Computed values

AgBeAlTe3 (space group Cc), start: r²SCAN, carriers: holes; G0W0 from r²SCAN; single-shot GW effective mass of holes in the lightest direction: 0.49 m_e; G0W0 hole effective mass along the heaviest direction: 0.83 m_e; assured hole density-of-states effective mass (G0W0): 0.68 m_e; p-type Fermi surface complexity factor N_v*K* from G0W0: 1.1; assured N_v*K* for holes from single-shot GW: 1.1
Al2Se3 (space group Cc), start: r²SCAN, carriers: holes; G0W0 from r²SCAN; single-shot GW effective mass of holes in the lightest direction: 0.61 m_e; G0W0 hole effective mass along the heaviest direction: 6.11 m_e; hole DOS effective mass (G0W0): 3.04 m_e; assured hole density-of-states effective mass (G0W0): 2.19 m_e; p-type Fermi surface complexity factor N_v*K* from G0W0: 2.8; assured N_v*K* for holes from single-shot GW: 1.3